Ba₂LaTaO₆ (R3̄, no. 148), -1% (0001) biaxial strain by PBEsol => lattice parameter along the a axis 6.076 angstrom, unit-cell edge length c 14.87 angstrom, calculated density 7.239 g cm⁻³, mean NN distance 2.169 angstrom, shortest bond length from Ba to its first coordination sphere 2.672 angstrom, d_max from Ba to its first coordination shell 3.101 angstrom
ordered W₀.₂₅Mo₀.₇₅Te₂ (Pm, no. 6) by PBE+D3(BJ) => lattice parameter along the a axis 6.314 angstrom, unit-cell parameter b 3.476 angstrom, unit-cell edge length c 13.35 angstrom, calculated density 8.479 g cm⁻³, mean NN distance 2.733 angstrom, angle between the a and c axes of the conventional cell 94.00 deg
HfCo₅NiGe₆ (Cmm2, no. 35) by r²SCAN (remark: doubtful: the run may have ended in a false, metastable or unconverged electronic or spin state) => lattice parameter along the a axis 5.081 angstrom, unit-cell parameter b 8.631 angstrom, unit-cell edge length c 7.726 angstrom, calculated density 9.485 g cm⁻³, mean NN distance 2.434 angstrom, shortest bond length from Hf to its first coordination sphere 2.627 angstrom
NbMo₂C₃ (P6̄2m, no. 189), pressurized to 10 GPa by r²SCAN => lattice parameter along the a axis 5.071 angstrom, unit-cell edge length c 2.816 angstrom, calculated density 8.497 g cm⁻³, mean NN distance 2.192 angstrom, average Mo-site bond length (6 nearest neighbors) 2.184 angstrom